Calculated properties

1. Mg5Rh4Pd (space group #123), (110) slab, 8.8 Å slab: HSE work function 4.24 eV
2. Pt5Zn (space group #123): r2SCAN+SOC density of states within about 0.4 eV of the Fermi level 0.965 states/eV per atom
3. MgZr6Sn (space group #187), Ta_Zr center (site 1 of 2), 1-in-18 replacement: HISS density of states within about 0.4 eV of the Fermi level 0.456 states/eV per atom
4. Ag4CuAl3 (space group #10), (110) slab, 12.3 Å slab: N12 work function 4.25 eV